According to r2SCAN on HSE06 geometries, the complex formed by a substitutional C impurity at the N site and a substitutional C impurity at the N site in c-BN (charge -1, spin 1/2, about C2v symmetry, nucleus: B with 4 N at 1.55 to 1.57 Å, 3.05 Å from the atom with the most spin, mean of 4 alike) (remark: in a test radical the isotropic part was over 25% off the all-electron value) has an isotropic ¹¹B hyperfine coupling a of 1.06 MHz and an axial ¹¹B hyperfine coupling b (A∥ = a + 2b) of 0.73 MHz.